Calculations on the (1 1 0) face of Co2 Na7 O6 Rb1 in No. 12 (terminated by a half layer of Rb over Na) with r²SCAN+U yield an on-site magnetic moment μ of the outermost Co atoms of 2.37 μ_B.